First-principles data

Formula; Symmetry; Theory; Result
CdZn₂Cl₆; C2/c, no. 15; r2SCAN+rVV10; "average QTAIM charge of Cd 1.22 e; average QTAIM charge of Zn 1.17 e; average QTAIM charge of Cl -0.59 e"
Ba₆ZnCo₅Si₆O₂₄; P1, no. 1; r2SCAN+U; "Vzz at the Zn nucleus 3.26 ×10²¹ V/m²; (Vxx − Vyy)/Vzz at the Zn site 0.66; Zn quadrupolar coupling constant CQ (absolute value) 9.62 MHz; maximum zinc nuclear quadrupole resonance (NQR) frequency 2.69 MHz"
BaRh2BiSb; P21/m; r²SCAN; "unscreened plasma energy of the conduction electrons 3.47 eV; minimum unscreened plasma energy over polarizations 1.96 eV; first (lowest) plasmon energy 11.45 eV; plasmonic FOM (−Re ε/Im ε) at 633 nm 0.22; solar energy absorption of an opaque layer 44 %; daylight transmittance of a 10 nm film 39 %"
LaCo2GeB; I4mm; HSE; calculated VBM–CBM gap 0.00 eV